DFT results

[optB88-vdW//rev-vdW-DF2] the reaction SiHN(C(CH3)(NCH3))(CH3)* → Me-amd* + SiH* on Ru(10-15), Me-amd: N,N'-dimethylacetamidinate (remark: not checked against measurements): reaction energy relative to isolated adsorbed species, without coadsorbate interactions = -0.65 eV
[r2SCAN+rVV10//rev-vdW-DF2] *CH3N → *CH2N + *H on C54-TiSi2(111) (Si-terminated) (remark: not checked against measurements): reaction energy relative to isolated adsorbed species, without coadsorbate interactions = 0.68 eV
[rev-vdW-DF2] reaction Al(N(CH3)2)3I* → Al(N(CH3)2)2I* + N(CH3)2* on Al-terminated γ-TiAl(110) (remark: this method puts whole depositions too far uphill): reaction energy relative to isolated adsorbed species, without coadsorbate interactions = -0.67 eV
[RPBE//rev-vdW-DF2] surface reaction CoH(ads) → Co(ads) + H(ads) on Si-terminated CoSi2(111) (remark: this method puts whole depositions too far uphill): reaction energy relative to isolated adsorbed species, without coadsorbate interactions = -0.20 eV
[rev-vdW-DF2] the reaction SiHN(CH3)2* → N(CH3)2* + SiH* on Co/Si-terminated CoSi(100) (remark: not checked against measurements): reaction energy relative to isolated adsorbed species, without coadsorbate interactions = 0.21 eV
[RPBE//rev-vdW-DF2] elementary step CH2COH* + * → CHCOH* + H* on Ni(111) (remark: not checked against measurements): reaction energy relative to isolated adsorbed species, without coadsorbate interactions = -0.53 eV
[RPBE//rev-vdW-DF2] bond cleavage in MoO(OH)Cl* yielding Mo(OH)Cl* and O* on the Mo/N-terminated (001) facet of β-phase Mo2N (remark: this method puts whole depositions too far uphill): reaction energy relative to isolated adsorbed species, without coadsorbate interactions = 0.74 eV
[rev-vdW-DF2] reaction Ti(CH3)(NH)Cl3* + H* → Ti(NH)Cl3* + CH4* on the N/Ti-terminated TiN(100) surface (remark: this method puts whole depositions too far uphill): reaction energy relative to isolated adsorbed species, without coadsorbate interactions = -1.56 eV
[rev-vdW-DF2] elementary step CH3CHCH2* + * → CH3CHCH* + H* on Rh(111) (remark: not checked against measurements): reaction energy relative to isolated adsorbed species, without coadsorbate interactions = -0.14 eV
[r2SCAN+rVV10//rev-vdW-DF2] surface reaction CHCHC_ads → CHC_ads + CH_ads over Mo(110) (remark: not checked against measurements): reaction energy relative to isolated adsorbed species, without coadsorbate interactions = -1.03 eV
[rev-vdW-DF2//r2SCAN+rVV10] hydroxylated hexagonal La2O3(0001), with 10.0 OH per nm², reaction O-H* + HfCl4 → O-HfCl3* + HCl (first ligand exchange), 1.20 nm² cell (remark: not checked against measurements): best-site reaction energy including product desorption, from separated reactants to separated products (best of the sites found) = -2.46 eV
[rev-vdW-DF2//r2SCAN+rVV10] β-Si3N4(0001) with 6.0 NH2 and 6.0 NH per nm², etch step (*N)2(*NH)SiF + ClF3(g) → (*N)2SiF2 + *NH(ClF2) (ClF3 breaking the Si-N back bond (to *NH)), 1.50 nm² cell (remark: not checked against measurements; other bonds change too): minimum ΔE_rxn over the sites sampled (separated reactants → product) = 1.54 eV